Calculated properties

initially bare CoSi2(111), ending in a Si-Co-Si trilayer, after adsorbing 3.6 Br per nm², removal of one surface atom as Co(g), 1.10 nm² cell by RPBE//r2SCAN+rVV10 (remark: not checked against measurements; an upper bound) → removal energy (at the easiest site found, with any ligands taken from the surface) 5.47 eV
Ge(110) with a full H monolayer, one per outermost Ge, plus 1.5 adsorbed O per nm², removal of one surface atom as GeO(g), 1.36 nm² surface cell by RPBE//r2SCAN+rVV10 (remark: not checked against measurements; an upper bound) → removal energy (at the easiest site found, with any ligands taken from the surface) 2.48 eV
initially bare cubic TaN(100), after adsorbing 20.8 O per nm², removal of one surface atom as TaO2(g), 0.77 nm² cell by r2SCAN+rVV10 (remark: not checked against measurements; a rebuilt layer, which a real surface needn't reach; an upper bound; r2SCAN+rVV10's magnetism here may be an artefact; the slab may be too thin; the starting surface has a lower form) → removal energy (at the easiest site found, with any ligands taken from the surface) 9.67 eV
initially bare Si0.5Ge0.5(100), with buckled dimers (p(2×2)), after adsorbing 13.1 O per nm², removal of one surface atom as SiO(g), 1.23 nm² cell by r2SCAN+rVV10 (remark: not checked against measurements; a rebuilt layer, which a real surface needn't reach; an upper bound; one random arrangement of the alloy) → removal energy (at the easiest site found, with any ligands taken from the surface) 5.37 eV
4H-SiC(0001), with one H on each top Si atom, after replacing 12.2 H per nm² by Br, removal of one surface atom as SiBr4(g), 0.98 nm² cell by HSE06//r2SCAN+rVV10 (remark: not checked against measurements; a rebuilt layer, which a real surface needn't reach; an upper bound; on the hexagonally stacked one of this polytype's two terraces) → removal energy (at the easiest site found, with any ligands taken from the surface) -0.91 eV
β-Si3N4(0001) surface with initial F and NH coverages of 6.0 and 6.0 nm⁻², respectively, after uptake of 5.3 HF per nm², removal of one surface atom as SiF4(g), 1.50 nm² surface cell by RPBE//r2SCAN+rVV10 (remark: not checked against measurements; a rebuilt layer, which a real surface needn't reach; an upper bound) → removal energy (at the easiest site found, with any ligands taken from the surface) 0.73 eV
Si(111) slab with Br surface coverage of 15.6 atoms per square nanometre, built from the bare (2×2) surface with adatoms and rest atoms, removal of one surface atom as SiBr4(g), 1.53 nm² surface cell by RPBE//r2SCAN+rVV10 (remark: not checked against measurements; a rebuilt layer, which a real surface needn't reach; an upper bound) → removal energy (at the easiest site found, with any ligands taken from the surface) -0.64 eV
Rh(100) surface carrying 3.5 adsorbed bromine atoms per nm², with no termination before adsorption, removal of one surface atom as RhBr3(g), 1.15 nm² surface cell by RPBE//r2SCAN+rVV10 (remark: not checked against measurements; an upper bound) → removal energy (at the easiest site found, with any ligands taken from the surface) 6.02 eV
initially clean amorphous InGaZnO4 with 7.7 O atoms per nm² each replaced by 2 Cl, removal of one surface atom as ZnCl2(g), 1.16 nm² surface cell by HSE06//r2SCAN+rVV10 (remark: not checked against measurements; a rebuilt layer, which a real surface needn't reach; an upper bound; one patch of a glass that a learned potential made) → removal energy (at the easiest site found, with any ligands taken from the surface) 1.36 eV
diamond(100)-(2×1), with one H on each dimer atom, after replacing 7.9 H per nm² by Br, removal of one surface atom as CBr2(g), 1.01 nm² surface cell by rev-vdW-DF2//r2SCAN+rVV10 (remark: not checked against measurements; an upper bound) → removal energy (at the easiest site found, with any ligands taken from the surface) 8.30 eV
GaAs(110) + 8.9 H/nm² (adsorbed on the bare surface), removal of one surface atom as AsH3(g), 1.35 nm² surface cell by r2SCAN+rVV10 (remark: not checked against measurements; an upper bound) → removal energy (at the easiest site found, with any ligands taken from the surface) 2.93 eV
Ru(10-10) surface carrying 26.2 adsorbed fluorine atoms per nm², with no termination before adsorption, removal of one surface atom as RuF5(g), 0.92 nm² surface cell by rev-vdW-DF2//r2SCAN+rVV10 (remark: not checked against measurements; a rebuilt layer, which a real surface needn't reach; an upper bound; its electronic state is in doubt) → removal energy (at the easiest site found, with any ligands taken from the surface) 2.08 eV
initially pristine ZrN (100), with 1.2 N per nm² replaced by O, removal of one surface atom as Zr(g), 0.84 nm² surface cell by rev-vdW-DF2//r2SCAN+rVV10 (remark: not checked against measurements; an upper bound) → removal energy (at the easiest site found, with any ligands taken from the surface) 8.79 eV
α-quartz SiO2(0001) with 9.7 F per nm², after adsorbing 1.4 HF per nm², removal of one surface atom as H2O(g), 1.44 nm² cell by rev-vdW-DF2//r2SCAN+rVV10 (remark: not checked against measurements; a rebuilt layer, which a real surface needn't reach; an upper bound) → removal energy (at the easiest site found, with any ligands taken from the surface) 0.26 eV
AlN(10-10) + 8.6 F/nm² (adsorbed on the bare surface), removal of one surface atom as AlF3(g), 0.93 nm² surface cell by rev-vdW-DF2//r2SCAN+rVV10 (remark: not checked against measurements; a rebuilt layer, which a real surface needn't reach; an upper bound) → removal energy (at the easiest site found, with any ligands taken from the surface) 4.96 eV
initially bare tetragonal SrTiO3(001), TiO2-ended, after replacing 9.9 O per nm² by 2 F each, removal of one surface atom as SrF2(g), 1.21 nm² cell by RPBE//r2SCAN+rVV10 (remark: not checked against measurements; a rebuilt layer, which a real surface needn't reach; an upper bound; the slab may be too thin) → removal energy (at the easiest site found, with any ligands taken from the surface) 3.74 eV
initially bare Au(100), after adsorbing 3.0 F per nm², removal of one surface atom as Au(g), 1.34 nm² cell by RPBE//r2SCAN+rVV10 (remark: not checked against measurements; an upper bound) → removal energy (at the easiest site found, with any ligands taken from the surface) 2.74 eV
originally adsorbate-free (001) facet of anatase TiO2 after an uptake of 1.6 HCl per nm², removal of one surface atom as H2O(g), 1.28 nm² surface cell by rev-vdW-DF2//r2SCAN+rVV10 (remark: not checked against measurements; a rebuilt layer, which a real surface needn't reach; an upper bound; the starting surface has a lower form) → removal energy (at the easiest site found, with any ligands taken from the surface) 1.92 eV
hydroxylated MgO(111), with 13.1 bridging OH per nm², after replacing 3.3 OH per nm² by F, removal of one surface atom as MgF2(g), 0.92 nm² cell by r2SCAN+rVV10 (remark: not checked against measurements; an upper bound) → removal energy (at the easiest site found, with any ligands taken from the surface) 8.03 eV
NH2/H-terminated GaN(10-10) (NH2 on every top Ga, H on every top N) with 6.1 NH2 nm⁻² exchanged for F, removal of one surface atom as GaF3(g), 0.99 nm² surface cell by RPBE//r2SCAN+rVV10 (remark: not checked against measurements; an upper bound) → removal energy (at the easiest site found, with any ligands taken from the surface) 5.40 eV
initially bare HfN(100), after adsorbing 9.8 F per nm², removal of one surface atom as NF3(g), 0.81 nm² cell by r2SCAN+rVV10 (remark: not checked against measurements; a rebuilt layer, which a real surface needn't reach; an upper bound; r2SCAN+rVV10's magnetism here may be an artefact) → removal energy (at the easiest site found, with any ligands taken from the surface) 18.05 eV
a-Si2N2O bearing 1.7 NH2, 3.4 OH and 3.4 NH nm⁻², after adsorption of 0.8 HF nm⁻², removal of one surface atom as H2O(g), 1.18 nm² surface cell by rev-vdW-DF2//r2SCAN+rVV10 (remark: not checked against measurements; a rebuilt layer, which a real surface needn't reach; an upper bound; one patch of a glass that a learned potential made; the starting surface has a lower form) → removal energy (at the easiest site found, with any ligands taken from the surface) 3.46 eV
rearranged form of hydroxylated hexagonal La2O3(0001), with OH, after adsorbing 3.3 HCl per nm², removal of one surface atom as H2O(g), 1.20 nm² cell by r2SCAN+rVV10 (remark: not checked against measurements; a rebuilt layer, which a real surface needn't reach; an upper bound) → removal energy (at the easiest site found, with any ligands taken from the surface) 1.76 eV
Ir(100) surface carrying 3.4 adsorbed chlorine atoms per nm², with no termination before adsorption, removal of one surface atom as IrCl3(g), 1.18 nm² surface cell by RPBE//r2SCAN+rVV10 (remark: not checked against measurements; an upper bound) → removal energy (at the easiest site found, with any ligands taken from the surface) 5.43 eV
W(100) surface carrying 10.0 adsorbed fluorine atoms per nm², with no termination before adsorption, removal of one surface atom as WF6(g), 0.80 nm² surface cell by r2SCAN+rVV10 (remark: not checked against measurements; an upper bound; r2SCAN+rVV10's magnetism here may be an artefact) → removal energy (at the easiest site found, with any ligands taken from the surface) 9.02 eV
rearranged bare C54-TiSi2(001) carrying 15.3 adsorbed N per nm², removal of one surface atom as Ti(g), 1.57 nm² surface cell by r2SCAN+rVV10 (remark: not checked against measurements; a rebuilt layer, which a real surface needn't reach; an upper bound) → removal energy (at the easiest site found, with any ligands taken from the surface) 7.70 eV
InP(110) + 10.9 Br/nm² (adsorbed on the bare surface), removal of one surface atom as InBr2(g), 1.47 nm² surface cell by RPBE//r2SCAN+rVV10 (remark: not checked against measurements; a rebuilt layer, which a real surface needn't reach; an upper bound) → removal energy (at the easiest site found, with any ligands taken from the surface) 1.44 eV
Cu2O(111) slab with 2.4 HCl per nm² adsorbed on its originally bare surface, removal of one surface atom as H2O(g), 1.24 nm² surface cell by RPBE//r2SCAN+rVV10 (remark: not checked against measurements; a rebuilt layer, which a real surface needn't reach; an upper bound) → removal energy (at the easiest site found, with any ligands taken from the surface) 0.53 eV